Simulation summary

Compound, Symmetry, Method, Result
SrCo2(AsO4)2, R-3, r2SCAN+U, valence band effective density of states N_v at 300 K 1.6e+21 per cm³; VB1–VB2 splitting in the spin channel of the VBM 0.28 eV; energy separation between the spin-up and spin-down valence-band maxima 0.26 eV
chromium(III) fluoride, R3̄, r2SCAN+U+rVV10, valence band effective density of states N_v at 300 K 3.1e+21 per cm³; VB1–VB2 splitting in the spin channel of the VBM 0.01 eV; energy separation between the spin-up and spin-down valence-band maxima 2.34 eV
PuURbO₆, C2/m, r2SCAN, valence band effective density of states N_v at 300 K 2.7e+20 per cm³; VB1–VB2 splitting in the spin channel of the VBM 0.00 eV; energy separation between the spin-up and spin-down valence-band maxima 0.86 eV
USeCl, P-1, r2SCAN+rVV10, valence band effective density of states N_v at 300 K 2.6e+20 per cm³; VB1–VB2 splitting in the spin channel of the VBM 0.01 eV; energy separation between the spin-up and spin-down valence-band maxima 2.04 eV
Cs3LaNp2Se6, C2/m, r2SCAN+rVV10, valence band effective density of states N_v at 300 K 4.7e+19 per cm³; VB1–VB2 splitting in the spin channel of the VBM 0.00 eV; energy separation between the spin-up and spin-down valence-band maxima 1.63 eV
VK₂Br₂F₄, Fmmm, r2SCAN+U, valence band effective density of states N_v at 300 K 2.3e+20 per cm³; VB1–VB2 splitting in the spin channel of the VBM 0.62 eV; energy separation between the spin-up and spin-down valence-band maxima 0.72 eV
RbKO₄, C2/m, r2SCAN, valence band effective density of states N_v at 300 K 1.1e+20 per cm³; VB1–VB2 splitting in the spin channel of the VBM 0.07 eV; energy separation between the spin-up and spin-down valence-band maxima 0.61 eV
LaCeH2I4, P-6m2, r2SCAN+rVV10, valence band effective density of states N_v at 300 K 2.6e+20 per cm³; VB1–VB2 splitting in the spin channel of the VBM 1.66 eV; energy separation between the spin-up and spin-down valence-band maxima 1.61 eV
Pu₂La₂O₇, Fd3̄m, r2SCAN, valence band effective density of states N_v at 300 K 2.9e+20 per cm³; VB1–VB2 splitting in the spin channel of the VBM 0.00 eV; energy separation between the spin-up and spin-down valence-band maxima 2.08 eV
NiAgF₆, R3̄, r2SCAN+U, valence band effective density of states N_v at 300 K 2.5e+20 per cm³; VB1–VB2 splitting in the spin channel of the VBM 0.32 eV; energy separation between the spin-up and spin-down valence-band maxima 0.24 eV
C8H20Br2CoO6, P-1, r2SCAN+rVV10, valence band effective density of states N_v at 300 K 4.7e+20 per cm³; VB1–VB2 splitting in the spin channel of the VBM 0.08 eV; energy separation between the spin-up and spin-down valence-band maxima 0.49 eV
C₂H₁₂N₂O₁₆S₃U₂, P1, r2SCAN+rVV10, valence band effective density of states N_v at 300 K 9.5e+20 per cm³; valence-band separation E_v1 − E_v2 0.03 eV
CoAu₂(CN)₈·8H₂O, P1̄, r2SCAN+rVV10, valence band effective density of states N_v at 300 K 9.8e+20 per cm³; VB1–VB2 splitting in the spin channel of the VBM 0.02 eV; energy separation between the spin-up and spin-down valence-band maxima 0.63 eV
PaCs₄Se₄, I4̄2m, r2SCAN+rVV10, valence band effective density of states N_v at 300 K 1e+21 per cm³; VB1–VB2 splitting in the spin channel of the VBM 1.56 eV; energy separation between the spin-up and spin-down valence-band maxima 1.58 eV
BaFeSi4O10, P4/nmm, r2SCAN+U, valence band effective density of states N_v at 300 K 9.7e+20 per cm³; VB1–VB2 splitting in the spin channel of the VBM 0.00 eV; energy separation between the spin-up and spin-down valence-band maxima 0.22 eV
PuCoPb₂O₆, C2/m, r2SCAN+U, valence band effective density of states N_v at 300 K 1e+20 per cm³; VB1–VB2 splitting in the spin channel of the VBM 0.38 eV; energy separation between the spin-up and spin-down valence-band maxima 0.19 eV
PaCsBr₄, C2/m, r2SCAN+rVV10, valence band effective density of states N_v at 300 K 1.2e+21 per cm³; VB1–VB2 splitting in the spin channel of the VBM 0.00 eV; energy separation between the spin-up and spin-down valence-band maxima 2.83 eV
Mn₃NiLi₃O₈, P1̄, r2SCAN+U, valence band effective density of states N_v at 300 K 3.4e+19 per cm³; VB1–VB2 splitting in the spin channel of the VBM 1.42 eV; energy separation between the spin-up and spin-down valence-band maxima 0.45 eV
Fe₂PO₄Cl, C2/c, r2SCAN+U, valence band effective density of states N_v at 300 K 7.3e+20 per cm³; VB1–VB2 splitting in the spin channel of the VBM 0.00 eV; energy separation between the spin-up and spin-down valence-band maxima 0.08 eV
FeMnMgO₄, P4₁22, r2SCAN+U, valence band effective density of states N_v at 300 K 6.4e+20 per cm³; VB1–VB2 splitting in the spin channel of the VBM 0.00 eV; energy separation between the spin-up and spin-down valence-band maxima 1.07 eV
Cs2Pr2PaS6, C2/m, r2SCAN+rVV10, valence band effective density of states N_v at 300 K 6e+20 per cm³; VB1–VB2 splitting in the spin channel of the VBM 2.21 eV; energy separation between the spin-up and spin-down valence-band maxima 2.28 eV
NaLi2TiBr6, P1, r2SCAN+U+rVV10, valence band effective density of states N_v at 300 K 1.7e+20 per cm³; VB1–VB2 splitting in the spin channel of the VBM 0.93 eV; energy separation between the spin-up and spin-down valence-band maxima 1.00 eV
CrCoCuO₄, P4₁22, r2SCAN+U, valence band effective density of states N_v at 300 K 6.6e+20 per cm³; VB1–VB2 splitting in the spin channel of the VBM 0.00 eV; energy separation between the spin-up and spin-down valence-band maxima 0.60 eV
InCm₂SbO₇, Imma, r2SCAN, valence band effective density of states N_v at 300 K 2.8e+20 per cm³; VB1–VB2 splitting in the spin channel of the VBM 0.00 eV; energy separation between the spin-up and spin-down valence-band maxima 0.02 eV
C₁₀H₁₄N₈NiO₂, C2/m, r2SCAN+rVV10, valence band effective density of states N_v at 300 K 3.1e+20 per cm³; VB1–VB2 splitting in the spin channel of the VBM 0.23 eV; energy separation between the spin-up and spin-down valence-band maxima 0.10 eV
NbCrGaO₆, P4₂nm, r2SCAN+U, valence band effective density of states N_v at 300 K 8.9e+19 per cm³; VB1–VB2 splitting in the spin channel of the VBM 0.00 eV; energy separation between the spin-up and spin-down valence-band maxima 0.25 eV
KFeSeS, C2, r2SCAN+rVV10, valence band effective density of states N_v at 300 K 6.9e+19 per cm³; VB1–VB2 splitting in the spin channel of the VBM 0.17 eV; energy separation between the spin-up and spin-down valence-band maxima 0.01 eV
Mo₂EuTlO₈, Pbcn, r2SCAN, valence band effective density of states N_v at 300 K 3.5e+20 per cm³; VB1–VB2 splitting in the spin channel of the VBM 0.00 eV; energy separation between the spin-up and spin-down valence-band maxima 0.02 eV
LiPuO₆As, P1̄, r2SCAN, valence band effective density of states N_v at 300 K 5.9e+20 per cm³; VB1–VB2 splitting in the spin channel of the VBM 0.04 eV; energy separation between the spin-up and spin-down valence-band maxima 0.49 eV
C18H10Ca2CuO14, P-1, r2SCAN+rVV10, valence band effective density of states N_v at 300 K 6.4e+20 per cm³; VB1–VB2 splitting in the spin channel of the VBM 0.21 eV; energy separation between the spin-up and spin-down valence-band maxima 0.25 eV
NpNa₂KI₆, R3, r2SCAN+rVV10, valence band effective density of states N_v at 300 K 2.7e+20 per cm³; VB1–VB2 splitting in the spin channel of the VBM 0.08 eV; energy separation between the spin-up and spin-down valence-band maxima 1.25 eV
KP₂TeO₈, P3̄, r2SCAN, valence band effective density of states N_v at 300 K 1.2e+21 per cm³; VB1–VB2 splitting in the spin channel of the VBM 1.51 eV; energy separation between the spin-up and spin-down valence-band maxima 1.43 eV